According to HSE06 with 35% exact exchange, Cd3Mn2O5 (C2/m) (share: 35) has a HSE06 band gap with 35% exact exchange of 1.68 eV.